Fe$_6$GaGe [#187] by r²SCAN -> density 8.13 g/cm³